DFT results

[DFT (PBEsol)] trigonal CsLaPbF₆ (space group P321, trigonal), P3 order with 40% unlike pairs (remark: doubtful): hole mass (harmonic mean over directions) = 3.744 m_e